First-principles data

At the r²SCAN+rVV10 level, In-doped monoclinic Hf0.5Zr0.5O2 (P21/c) with In on 18.8% of cation sites and charge-compensating vacancies on 4.69% of O sites (fully relaxed, single Hf13Zr13In6O61 SQS) shows a monoclinic angle of 99.0 deg and a unit-cell volume per cation site of 35.05 Å3.
According to r²SCAN ΔSCF on r²SCAN+rVV10 geometries, a surface O atom (bonded to H and Si, and to In of the adsorbate; donating an H bond to O; level with the adsorbate-free surface's top heavy atom) beside intact adsorbed InMe3 on Si(100)-(2×1):H,OH with one of each on every dimer and all OH along the same edge of the row (θ = 0.85 nm⁻²) (remark: its lab check passed, but had no case like this) has an O 1s binding energy (referenced to the vacuum level of the adsorbate-free surface, calibrated to one measured line) of 536.83 eV.
According to LAK on r²SCAN geometries, a Zn atom (bonded to 4 O at 1.93 to 2.01 Å) (the higher in coupling of 2 such) in amorphous indium-zinc oxide (1:1 In:Zn) (melt-quench model no. 2, without defects) (remark: such values missed their lab check; a learned potential made the glass) has a C_Q(⁶⁷Zn) of 19.7 MHz.
According to collision-limit rate theory on ωB97M-V//ωB97X-D3(BJ), the gas-phase ligand exchange CuCl + Al(N(CH3)2)3 → Cu(N(CH3)2) + Al(N(CH3)2)2Cl (remark: not checked against measurements; no saddle was found, and the real rate may be far lower; the pair may be trapped as a complex) has a log10 per-collision reaction probability (upper bound, 100 °C, high-pressure limit) of -8.1, a log10 per-collision reaction probability (upper bound, 200 °C, high-pressure limit) of -6.0, a log10 per-collision reaction probability (upper bound, 300 °C, high-pressure limit) of -4.6 and a log10 per-collision reaction probability (upper bound, 400 °C, high-pressure limit) of -3.6.
According to HSE06 on r²SCAN+rVV10 geometries, polar orthorhombic (Pca21) HfO2 with Fe on 12.5% of the cation sites and compensating vacancies on 3.12% of the O sites (0 GPa, one Hf28Fe4O62 quasirandom supercell, spatially uniform +P to −P switching, tetragonal pathway) has a calculated bandgap (at the transition state) of 3.76 eV.
At the rev-vdW-DF2 level, NH3 on the bare iridium (111) surface (undissociated, 0.98 molecules/nm²) (remark: the same calculation in r2SCAN+rVV10 missed its lab check) shows an adsorbate binding energy E_b (more negative = stronger binding) of -1.26 eV.
At the transition-state theory on RPBE//r²SCAN+rVV10 level, the reaction O-WF5* + AlHMe2 → O-WHF4* + AlMe2F (ligand swap with a co-reactant; following O-H* + WF6 → O-WF5* + HF; the grafted W is bonded to one O of the surface) on α-cristobalite SiO2(101) with 4.9 single silanols per nm² (1.63 nm² cell) (remark: not checked against measurements; the products lie above the transition state) shows a log10(k/s⁻¹) from the adsorbed state at 400 °C of 5.9.
At the LC-ωPBE-D3(BJ)/SMD//B3LYP-D4 level, Si-Si bond cleavage by aqueous HF in the SiH2(OH)-Si(GeH3)3 cluster model of SiGe (associative attack at 1 molar etchant, with 3 more water molecules included explicitly) (remark: this method missed its lab check) shows a Gibbs free energy of association of the separated reactants into the reactant complex at 25 °C of 20.3 kJ/mol, a first transition-state Gibbs energy referenced to infinitely separated reactants (silicon–fluorine bond formation and 2 hydrogen transfers, 25 °C) of 55.9 kJ/mol, a free-energy difference at 25 °C (first intermediate, an adduct, minus separated reactants) of 53.3 kJ/mol, a G_rel of the second TS (Si–Si bond rupture, 25 °C, zero at the isolated reactants) of 85.9 kJ/mol, a Gibbs energy of the 2nd intermediate with respect to the infinitely separated reactants at 25 °C (bond ruptured, new group attached to the centre) of 78.4 kJ/mol and a Gibbs free energy change at 25 °C from the separated reactants to the third transition state (2 H transfers) of 73.2 kJ/mol.
At the a mean-field microkinetic model on optB88-vdW//rev-vdW-DF2 (worse than guessing on published processes) level, the Pt(CH2CHCH2)2/SiH4/H2 thermal ALD process for PtSi on Si-terminated PtSi(011) (b < a < c) (doses: 10 Pa for 2 s then 100 Pa for 10 s then 100 Pa for 10 s, with 5 s purges) (remark: this model missed its lab check; growth from the precursor alone may be false; the model has no sink for the precursor's carbon, so any that stays limits growth; saturation is unsure, as dense layers rebuild the surface; the window has gaps; a dose's limit may be the assumed depth at some temperatures) shows a lowest deposition temperature within the ALD window, scanned from 50 to 400 °C of 100 °C.
At the DFT (r2SCAN) level, a substitutional Mg dopant in copper (remark: the same calculation in PBEsol missed its lab check) shows an elastic dipole P, with P_ij = P δ_ij (positive for expansion of the host) of 5.5 eV.
According to optB88-vdW//rev-vdW-DF2, the SiH3CH3* → SiH2CH3* + H* step on the Si-terminated IrSi(011) slab (axes b < a < c) (remark: not checked against measurements) has a reaction energy E_rxn, non-interacting separate adsorbates of -1.32 eV.
At the dielectric-dependent range-separated hybrid r²SCAN level, an adatom of Sn on free-standing monolayer 2H-WSe2 (remark: such values missed their lab check) shows a trap level E_t − E_v (1+/2+) of -0.05 eV, a trap depth E_c − E_t (1+/2+) of 2.63 eV, a charge-state transition energy E(+2/+1) on the absolute vacuum scale of -5.82 eV, a trap level E_t − E_v (0/1+) of 0.92 eV, a trap depth E_c − E_t (0/1+) of 1.65 eV and a charge-state transition energy E(+1/0) on the absolute vacuum scale of -4.84 eV.
At the r²SCAN+rVV10 level, HfCp(NMe2)3 adsorbed on bare anatase TiO2(101) (undissociated, 0.52 molecules/nm²) (remark: the gap nearly closes, so it's sensitive to the cell and method) shows an E_def,surf of 1.04 eV, a molecular deformation energy on adsorption of 1.74 eV, an adsorbate-slab interaction energy, excluding deformation energies of -4.37 eV and a ΔE_c,nl on adsorption (nonlocal dispersion term) of -0.91 eV.
At the r²SCAN+rVV10 level, the reaction Si-F + HF → Si-F + HF of one molecule with one Si-F bond in fluorosilicate glass (SiOF) with 7% F (modelled as Si36F8O68) (at one 1.58 Å bond picked for a low transition state, with the attacked Si bonded to F at 1.58, O at 1.60, O at 1.61 and O at 1.61 Å, and the leaving F to Si at 1.58 Å, the 2nd of 2 such, in the product) (remark: the glass is a bond-switching model) shows a Bader atomic charge Q of the attacked silicon centre of 3.28 e and a Bader charge of the fluorine from the molecule of -0.85 e.
At the r²SCAN+rVV10 level, the reaction Si-O + HF → Si-F + H-O of one molecule with one Si-O bond in glassy Zn2SiO4 (one bond selected for low product energy, r = 1.65 Å, CN(attacked Si) = 4 O, CN(leaving O) = 1 Si + 2 Zn, angles to the bond at the leaving atom 119° and 123°) (remark: this method missed its lab check on reaction energies; a learned potential made the glass; other bonds change too; the search is unsure in glasses with a metal; the molecule splits at another bond first) shows an overall reaction energy from the free gas molecule and guest-free glass to the product (negative if downhill) of -1.14 eV.
At the DFT (r2SCAN) level, an O atom (bonded to 2 Ga; 3.40 Å from the defect) at an O vacancy (charge +2; the missing O was bonded to 1 In and 2 Ga; nearest metals Ga at 1.6 Å, Ga at 2.1 Å, In at 2.3 Å, In at 3.3 Å and Zn at 3.6 Å) in a-InGaZnO4 (cooling rate 270 K/ps) (remark: not checked against measurements; a learned potential made the glass; includes a lasting rearrangement of the glass; without the cell's charged background, about 0.2 eV higher per unit of positive charge; with the core hole its sign may differ) shows an initial-state O 1s core-level shift (CLS) from the mean O binding energy in the defect-free film of -0.41 eV and a defect-induced initial-state shift in the O 1s binding energy of the same atom of 0.25 eV.
At the rev-vdW-DF2 level, CH3CH(CH3)NH2/NiSi(111) with mixed Ni/Si termination shows a nearest surface Si distance from adsorbate N of 1.96 Å, a C–C bond distance in the adsorbate of 1.52 Å and a C–N bond length in the adsorbate of 1.51 Å.
At the optB88-vdW//rev-vdW-DF2 level, the dissociation step O2(a) → 2 O(a) over Ru(0001) with an adlayer of 5.9 C2H5 per nm² (surface cell area 1.02 nm²) (remark: not checked against measurements; an adsorbed state may be short-lived) shows a reaction energy E_rxn, non-interacting separate adsorbates of -3.81 eV.
At the ωB97M(2)//PBE0-D3(BJ) level, the gas-phase reaction HMe-amd → CH3NC(CH3)NH + CH3 (HMe-amd: N,N'-dimethylacetamidine) (remark: not checked against measurements) shows an enthalpy change for the reaction at 298 K of 336.1 kJ/mol.
At the RPBE//rev-vdW-DF2 level, the SiH3Br(a) → SiH2Br(a) + H(a) step on the C49-TiSi2(021) slab terminated by Si (bulk cell with a < c < b) (remark: the saddle has no imaginary mode on a rigid slab) shows a transition-state energy referenced to the vapour-phase reactant of 0.43 eV.
At the DFT (r2SCAN) level, an O atom (bonded to 1 In, 1 Ga and 1 Zn; 1.74 Å from the defect) at interstitial H (charge -1; as a hydroxyl; nearest metals Zn at 2.5 Å, Ga at 2.5 Å, In at 2.8 Å, Zn at 2.8 Å and In at 3.0 Å) in amorphous phase of In-Ga-Zn-O with 2:2:1 cation stoichiometry (remark: not checked against measurements; a learned potential made the glass; metals trap two of the electrons, and in HSE06 such forms are almost never as stable as charge +1; without the cell's charged background, about 0.2 eV higher per unit of positive charge; with the core hole its sign may differ) shows an initial-state O 1s core-level shift (CLS) from the mean O binding energy in the defect-free film of -0.49 eV and a defect-induced initial-state shift in the O 1s binding energy of the same atom of 0.14 eV.
According to scalar-relativistic MP2, a pair of neutral Fe and Rb atoms in vacuum (lowest electronic state found, classical scattering, repulsive part of the potential, vs. center-of-mass energy) (remark: not checked against measurements; less sure, as one determinant describes the pair poorly; far from CCSD(T), as second order isn't enough) has a transport cross-section σ_tr at E = 100 eV of 3.73 Å², a transport cross-section σ_tr at E = 300 eV of 2.37 Å², a transport cross-section σ_tr at E = 1000 eV of 1.31 Å² and a transport cross-section σ_tr at E = 3000 eV of 0.664 Å².
According to DFT (r2SCAN), Si-doped GaAs (F-43m, 3.4×10²⁰ cm⁻³, 1.56% of As sites substituted) (neutral dopants in a periodic supercell, undoped r2SCAN lattice parameters, without SOC) (remark: not checked against measurements) has a hole Fermi energy measured down from the top of the valence band of 0.140 eV and a depth of the Fermi level below the CBM of 1.047 eV.
At the HSE06 ΔSCF on r²SCAN+rVV10 geometries level, a surface O atom (bonded to 2 H and Hf; donating an H bond to O; 0.1 Å below the adsorbate-free surface's top heavy atom) beside reacted HCl (split into Cl (on Hf) and H (on O)) on amorphous HfO2 bearing 6.7 OH groups per square nanometer (θ = 0.84 nm⁻²) (remark: its lab check passed, but had no case like this; one small patch, and a learned potential made the glass; other products may be lower) shows an O 1s binding energy (referenced to the vacuum level of the adsorbate-free surface, calibrated to one measured line) of 537.83 eV and a XPS chemical shift of O 1s from the substrate component of 3.48 eV.
According to PBE0-D3(BJ)//ωB97X-D3(BJ), the dissociative (e,2e) reaction of gas-phase CCl2 leading to neutral CCl and the Cl⁺ ion has a thermochemical threshold at 0 K of 16.33 eV.
At the DFT (r2SCAN) level, an In atom (bonded to 6 O; 3.21 Å from the defect) at interstitial H (charge -1; as H on metal; nearest metals In at 1.9 Å, In at 2.3 Å, Zn at 2.6 Å, Zn at 2.9 Å and In at 3.2 Å) in amorphous indium-zinc oxide (5:1 In:Zn) (remark: not checked against measurements; a learned potential made the glass; usually not the lowest form at this charge; without the cell's charged background, about 0.2 eV higher per unit of positive charge; with the core hole its sign may differ) shows an initial-state In 1s core-level shift (CLS) from the mean In binding energy in the defect-free film of 0.17 eV and a defect-induced initial-state shift in the In 1s binding energy of the same atom of 0.24 eV.
According to hybrid DFT (HSE06), a N-on-O substitution complexed with an Al-site vacancy in α-aluminum(III) oxide [R-3c] (charge -3, spin 1/2, about C1 symmetry, nucleus: O with 3 Al at 1.76 to 1.85 Å, 2.7 Å from the atom with the most spin) has an oxygen-17 hyperfine interaction tensor eigenvalue closest to zero of -5.47 MHz, a principal component of A(¹⁷O) with the second-largest magnitude of -5.49 MHz, a ¹⁷O A-tensor eigenvalue of largest magnitude of -13.8 MHz and a core-polarisation term of the isotropic ¹⁷O HFCC of 1.85 MHz.
According to HISS, an N dangling bond (backed by two Ga and one Al) near the interface of Si3N4 on the polar faces of Al0.25Ga0.75N (0.8 Å into the Al0.25Ga0.75N from interface 2, the N face, (000-1), of Al0.25Ga0.75N against Si3N4, total charge +1, reaction: N-H + H on an anion → bare N + H2) (remark: one path at one site in one model; an end point may not be fully relaxed; the path dips below its start; not checked against measurements) has an initial state energy (E_IS) with respect to the isolated neutral DB, gaseous H2 and a hole at the Al0.25Ga0.75N valence band edge of -6.67 eV.
According to DFT (r2SCAN), a Nb-on-Ge substitution in zinc-blende GeSi [F-43m] (chemically ordered cell, net defect charge +1, Nb relaxes away from the substitutional site) has an off-center displacement of Nb of 0.86 Å.
At the r²SCAN+rVV10 level, the reaction N2H4(g) → NH2* + NH2* (dissociative adsorption; NH2 goes to the N rest atom and NH2 to the Ga adatom) at an adatom and the nearest rest atom (bare Ga and bare N) on clean GaN(000-1)-(2×2) with Ga adatoms (1.05 nm² surface cell) (remark: this method missed its lab check on barriers) shows a barrier height referenced to the adsorbed state of 1.28 eV, a relative energy of the transition state (zero = separated reactants) of -0.60 eV and a barrier for the reverse reaction of 2.37 eV.
According to PBEsol (partly with r²SCAN force constants) + T-matrix and Boltzmann transport, a P-on-Sb substitution in aluminium antimonide (1e20 neutral defects per cm³ at 300 K, in the relaxation time approximation) (remark: the same calculation in r2SCAN missed its lab check) has a phonon frequency at 50% thermal conductivity accumulation of 1.1 THz and a phonon mean free path Λ corresponding to a normalized cumulative thermal conductivity of 50% of 640 nm.
At the RPBE level, Pt at the coincidence boundary between Mo (001) and TiN (001) (1 solute per 0.79 nm², 8:9 surface unit cell match, twist angle 45°, TiN strain -0.7% and -0.7%) (remark: the same calculation in r2SCAN missed its lab check; an idealized interface, with no sites tried inside the TiN) shows a Δ(2γ_int) per solute atom in the Rice-Wang model, solute on the Mo fracture surface (negative = embrittling) of 0.80 eV.